First-principles data

When an antimony-for-gallium substitution (Sb_Ga) in ZnInGaO4 (space group R3m, #160) (ordered structure, charge state +2, phonon-carrier scattering neglected, defect concentration 1×10²⁰ cm⁻³, directionally averaged) is calculated with PBEsol (partly with r²SCAN force constants) + T-matrix and Boltzmann transport (remark: the same calculation in r2SCAN missed its lab check on dopants that give free carriers; the defect's scattering is probably a little low; the real, disordered material conducts heat much less well), the phonon thermal conductivity at 200 K is 33.7 W/m-K, the phonon thermal conductivity at 400 K is 14.7 W/m-K and the phonon thermal conductivity at 600 K is 9.41 W/m-K.
When Se on C's site in 3C-SiC (space group F-43m) (charge +2, no free-carrier scattering, 1e20 defects/cm³) is calculated with PBEsol (partly with r²SCAN force constants) + T-matrix and Boltzmann transport (remark: the same calculation in r2SCAN missed its lab check on dopants that give free carriers; the defect's scattering is probably a little low; may not be converged in the phonon mesh), the phonon thermal conductivity at 200 K is 270 W/m-K, the phonon thermal conductivity at 400 K is 151 W/m-K and the phonon thermal conductivity at 600 K is 108 W/m-K.
When Li on Si's site in beta-Si3N4 (space group P63/m) (charge -3, no free-carrier scattering, 1e20 defects/cm³, averaged over directions) is calculated with HSE06 (partly with r²SCAN force constants) + T-matrix and Boltzmann transport (remark: the same calculation in r2SCAN missed its lab check on dopants that give free carriers; the defect's scattering is probably a little low; this method makes the pure crystal's conductivity far too high), the phonon thermal conductivity at 200 K is 156 W/m-K, the phonon thermal conductivity at 400 K is 80.7 W/m-K and the phonon thermal conductivity at 600 K is 56.0 W/m-K.
When a substitutional barium dopant (Ba_C) in C (space group Fd-3m, #227) (neutral defects at 1e20 cm⁻³) is calculated with r²SCAN + T-matrix and Boltzmann transport (remark: this method missed its lab check), the phonon thermal conductivity at 200 K is 514 W/m-K, the phonon thermal conductivity at 400 K is 334 W/m-K and the phonon thermal conductivity at 600 K is 309 W/m-K.
When Co on B's site in cubic BAs (space group F-43m) (charge -1, 3 unpaired electrons, no free-carrier scattering, 1e20 defects/cm³) is calculated with r²SCAN + T-matrix and Boltzmann transport (remark: this method missed its lab check on dopants that give free carriers; leaves out scattering by the defect's spin or reorientation), the phonon thermal conductivity at 200 K is 218 W/m-K, the phonon thermal conductivity at 400 K is 136 W/m-K and the phonon thermal conductivity at 600 K is 106 W/m-K.
When a substitutional fluorine dopant (F_Si) in c-Si (defect charge +1, F in a relaxed off-site position, scattering by free carriers excluded, 1e20 defects per cm³) is calculated with r²SCAN + T-matrix and Boltzmann transport (remark: this method missed its lab check on dopants that give free carriers; rough, as an atom is too loosely held to be harmonic), the phonon thermal conductivity at 200 K is 58.6 W/m-K, the phonon thermal conductivity at 400 K is 36.9 W/m-K and the phonon thermal conductivity at 600 K is 28.2 W/m-K.
We ran r²SCAN + T-matrix and Boltzmann transport on oxygen at an interstitial site (O_i) in 3C-GaP (defects of charge -2 at 1 × 10²⁰ cm⁻³, no scattering by free electrons or holes) (remark: this method missed its lab check on dopants that give free carriers; the defect's scattering is probably a little low) and found that its phonon thermal conductivity at 200 K is 56.6 W/m-K, its phonon thermal conductivity at 400 K is 31.3 W/m-K and its phonon thermal conductivity at 600 K is 22.5 W/m-K.
We ran HSE06 (partly with r²SCAN force constants) + T-matrix and Boltzmann transport on a carbon-for-antimony substitution (C_Sb) in zinc-blende GaSb (defects of charge -1 at 1 × 10²⁰ cm⁻³, no scattering by free electrons or holes) (remark: the same calculation in r2SCAN missed its lab check on dopants that give free carriers; the defect's scattering is probably a little low) and found that its phonon thermal conductivity at 200 K is 34.0 W/m-K, its phonon thermal conductivity at 400 K is 19.4 W/m-K and its phonon thermal conductivity at 600 K is 13.5 W/m-K.
When a selenium-for-germanium substitution (Se_Ge) in zinc-blende Ge0.5Si0.5 (ordered configuration, +1 charge state, spin moment 1 μB, carrier scattering excluded, defect density 1e20 cm⁻³) is calculated with HSE06 (partly with r²SCAN force constants) + T-matrix and Boltzmann transport (remark: the same calculation in r2SCAN missed its lab check on dopants that give free carriers; leaves out scattering by the defect's spin or reorientation; from a small supercell, whose images affect the defect strongly; the real, disordered material conducts heat much less well), the phonon thermal conductivity at 200 K is 56.5 W/m-K, the phonon thermal conductivity at 400 K is 35.1 W/m-K and the phonon thermal conductivity at 600 K is 27.1 W/m-K.
We ran PBEsol (partly with r²SCAN force constants) + T-matrix and Boltzmann transport on a hydrogen-for-phosphorus substitution (H_P) in zinc-blende InP (1×10²⁰ cm⁻³ neutral defects, hydrogen relaxed off-site into a vacancy–interstitial-like configuration) (remark: the same calculation in r2SCAN missed its lab check) and found that its phonon thermal conductivity at 200 K is 20.8 W/m-K, its phonon thermal conductivity at 400 K is 12.1 W/m-K and its phonon thermal conductivity at 600 K is 8.66 W/m-K.
When iron at an interstitial site (Fe_i) in monoclinic Ga2O3 (isotropic average, defect density 1e20 cm-3, +1 charge state, 3 unpaired spins, electron-phonon scattering not included) is calculated with r²SCAN + T-matrix and Boltzmann transport (remark: this method missed its lab check on dopants that give free carriers; the defect's scattering is probably a little low; leaves out scattering by the defect's spin or reorientation; rough, as an atom is too loosely held to be harmonic), the phonon thermal conductivity at 200 K is 20.6 W/m-K, the phonon thermal conductivity at 400 K is 10.8 W/m-K and the phonon thermal conductivity at 600 K is 7.44 W/m-K.
We ran PBEsol (partly with r²SCAN force constants) + T-matrix and Boltzmann transport on a nickel-for-aluminum substitution (Ni_Al) in α-Al2O3 (space group R-3c, #167) (isotropic average, defect density 1e20 cm-3, -1 charge state, 2 unpaired spins, electron-phonon scattering not included) (remark: the same calculation in r2SCAN missed its lab check on dopants that give free carriers; the defect's scattering is probably a little low; leaves out scattering by the defect's spin or reorientation) and found that its phonon thermal conductivity at 200 K is 54.5 W/m-K, its phonon thermal conductivity at 400 K is 22.4 W/m-K and its phonon thermal conductivity at 600 K is 14.8 W/m-K.
We ran r²SCAN + T-matrix and Boltzmann transport on a tungsten-for-tin substitution (W_Sn) in cassiterite (SnO2) (charge state +2, free-carrier scattering neglected, defect concentration 1 × 10²⁰ cm⁻³, directionally averaged) (remark: this method missed its lab check on dopants that give free carriers; the defect's scattering is probably a little low; the change in the bonds probably reaches beyond the atoms calculated) and found that its phonon thermal conductivity at 200 K is 47.4 W/m-K, its phonon thermal conductivity at 400 K is 24.9 W/m-K and its phonon thermal conductivity at 600 K is 17.1 W/m-K.
When a hydrogen-for-nitrogen substitution (H_N) in wurtzite AlN (space group P63mc, #186) (charge state +2, free-carrier scattering neglected, defect concentration 1 × 10²⁰ cm⁻³, directionally averaged) is calculated with r²SCAN + T-matrix and Boltzmann transport (remark: this method missed its lab check on dopants that give free carriers; the defect's scattering is probably a little low), the phonon thermal conductivity at 200 K is 260 W/m-K, the phonon thermal conductivity at 400 K is 124 W/m-K and the phonon thermal conductivity at 600 K is 86.2 W/m-K.
When an arsenic-for-boron substitution (As_B) in zinc-blende BN (charge state +1, 1 unpaired electron, free-carrier scattering neglected, defect concentration 1 × 10²⁰ cm⁻³) is calculated with PBEsol (partly with r²SCAN force constants) + T-matrix and Boltzmann transport (remark: the same calculation in r2SCAN missed its lab check on dopants that give free carriers; the defect's scattering is probably a little low; leaves out scattering by the defect's spin or reorientation; from a small supercell, whose images affect the defect strongly), the phonon thermal conductivity at 200 K is 470 W/m-K, the phonon thermal conductivity at 400 K is 277 W/m-K and the phonon thermal conductivity at 600 K is 239 W/m-K.
When a substitutional oxygen dopant (O_Ge) in diamond-cubic Ge (defect charge -1, 1 unpaired spin, O shifted off its lattice site, akin to an interstitial-vacancy complex, no phonon scattering by electrons or holes, 1E20 defects/cc) is calculated with r²SCAN + T-matrix and Boltzmann transport (remark: this method missed its lab check on dopants that give free carriers; leaves out scattering by the defect's spin or reorientation; rough, as an atom is too loosely held to be harmonic), the phonon thermal conductivity at 200 K is 28.7 W/m-K, the phonon thermal conductivity at 400 K is 18.6 W/m-K and the phonon thermal conductivity at 600 K is 14.1 W/m-K.
When a niobium-for-gallium substitution (Nb_Ga) in zinc-blende GaAs (space group F-43m, #216) (charge q = 0, 2S = 2, n_def = 1×10²⁰ cm⁻³) is calculated with r²SCAN + T-matrix and Boltzmann transport (remark: this method missed its lab check; leaves out scattering by the defect's spin or reorientation), the phonon thermal conductivity at 200 K is 45.4 W/m-K, the phonon thermal conductivity at 400 K is 24.0 W/m-K and the phonon thermal conductivity at 600 K is 16.0 W/m-K.
We ran HSE06 (partly with r²SCAN force constants) + T-matrix and Boltzmann transport on Nb on Hf's site in monoclinic HfO2 (space group P21/c) (charge +1, no free-carrier scattering, 1e20 defects/cm³, averaged over directions) (remark: the same calculation in r2SCAN missed its lab check on dopants that give free carriers; the defect's scattering is probably a little low; the host's anharmonic force constants fit less well than usual) and found that its phonon thermal conductivity at 200 K is 19.9 W/m-K, its phonon thermal conductivity at 400 K is 9.19 W/m-K and its phonon thermal conductivity at 600 K is 6.19 W/m-K.
When oxygen at an interstitial site (O_i) in zinc-blende AlP (space group F-43m, #216) (defects of charge -2 at 1 × 10²⁰ cm⁻³, no scattering by free electrons or holes) is calculated with HSE06 (partly with r²SCAN force constants) + T-matrix and Boltzmann transport (remark: the same calculation in r2SCAN missed its lab check on dopants that give free carriers; the defect's scattering is probably a little low), the phonon thermal conductivity at 200 K is 70.8 W/m-K, the phonon thermal conductivity at 400 K is 39.2 W/m-K and the phonon thermal conductivity at 600 K is 28.2 W/m-K.
When an arsenic-for-oxygen substitution (As_O) in MgO (space group Fm-3m, #225) (defects of charge -1 at 1 × 10²⁰ cm⁻³, no scattering by free electrons or holes) is calculated with r²SCAN + T-matrix and Boltzmann transport (remark: this method missed its lab check on dopants that give free carriers; the defect's scattering is probably a little low), the phonon thermal conductivity at 200 K is 51.0 W/m-K, the phonon thermal conductivity at 400 K is 27.7 W/m-K and the phonon thermal conductivity at 600 K is 19.1 W/m-K.
We ran PBEsol (partly with r²SCAN force constants) + T-matrix and Boltzmann transport on C on O's site in rutile GeO2 (space group P42/mnm) (neutral, 1e20 defects/cm³, averaged over directions) (remark: the same calculation in r2SCAN missed its lab check; the change in the bonds probably reaches beyond the atoms calculated) and found that its phonon thermal conductivity at 200 K is 61.0 W/m-K, its phonon thermal conductivity at 400 K is 27.9 W/m-K and its phonon thermal conductivity at 600 K is 18.2 W/m-K.